Calculated properties

V2NbMoTe8 (vanadium niobium molybdenum telluride) (Pmm2); r2SCAN+rVV10 (remark: doubtful); volume 26.2 Å³ per atom